Computed values

r²SCAN predicts that Nb2Ta4C5 (C2/m) has a bulk modulus B of 272 GPa.